Simulation summary

Crystal & Space group & Theory & Splitting of the top two valence bands [eV] \\
\hline
monoclinic Ba2GeSi3O10 & P21, no. 4 & r2SCAN meta-GGA & 0.00 \\
C30H22N2 & P-1 & r2SCAN+rVV10 & 0.80 \\
monoclinic C10H11Cl2NO2 & Pc, no. 7 & r2SCAN+rVV10 & 0.00 \\
tetragonal Mg3SrGeN4 & I41/a, no. 88 & r2SCAN meta-GGA & 0.00 \\
AgPbOBr & P4/nmm & r2SCAN+rVV10 & 0.74 \\
trigonal NdPrGeI2 & P3m1, no. 156 & r2SCAN+rVV10 & 0.00 \\
KAg2Hg2F7 & Imm2 & r2SCAN meta-GGA & 0.00 \\
orthorhombic MoY2Ba3O9 & Immm, no. 71 & r2SCAN meta-GGA & 0.34 \\
RbTl2TaF8 & P2/m & r2SCAN meta-GGA & 0.76 \\
α-Zn2P2O7 & C2/c & r2SCAN meta-GGA & 0.05 \\
monoclinic C14H24O2 & P21, no. 4 & r2SCAN+rVV10 & 0.00 \\
orthorhombic BaSbF5 & Pbcm, no. 57 & r2SCAN meta-GGA & 0.05 \\
monoclinic Y2NaKCl8 & P2/m, no. 10 & r2SCAN+rVV10 & 0.00 \\
triclinic C14H20N2S2 & P-1, no. 2 & r2SCAN+rVV10 & 0.00 \\
RbAuBr2Cl & I4/mmm & r2SCAN+rVV10 & 0.94 \\
tetragonal AcLiOS & P4/nmm, no. 129 & r2SCAN meta-GGA & 0.00 \\
monoclinic NbCsOCl4 & C2, no. 5 & r2SCAN+rVV10 & 0.04 \\
AgInF4 & Cmmm & r2SCAN meta-GGA & 0.21 \\
pyrochlore Ce2La2O7 & - & r2SCAN meta-GGA & 0.00 \\
Al(TeO3)F & P21/c & r2SCAN meta-GGA & 0.00 \\
Zn4B2S6O25 & P-3 & r2SCAN meta-GGA & 0.00 \\
orthorhombic Cs8Sb2Se & Immm, no. 71 & r2SCAN+rVV10 & 0.03 \\
Ra2AsCl & R-3m & r2SCAN+rVV10 & 0.00 \\
monoclinic Ti2Sm3NaSb2O14 & C2/m, no. 12 & r2SCAN meta-GGA & 0.00 \\
monoclinic YErCl3 & C2/m, no. 12 & r2SCAN+rVV10 & 0.24 \\
monoclinic Ag3In2P3O12 & C2/c, no. 15 & r2SCAN meta-GGA & 0.00 \\
Li2Ga3SbO8 & R-3m & r2SCAN meta-GGA & 0.00 \\
monoclinic TlKGeSe3 & C2/m, no. 12 & r2SCAN+rVV10 & 0.07 \\
Li6MgO4 & P42/nmc & r2SCAN meta-GGA & 0.00 \\
rhombohedral Mg3Na2Cl8 & R-3m, no. 166 & r2SCAN meta-GGA & 0.00 \\
orthorhombic In2Ca5P6 & Pbam, no. 55 & r2SCAN meta-GGA & 0.00 \\
monoclinic SnSc2Se4 & C2/m, no. 12 & r2SCAN+rVV10 & 0.99 \\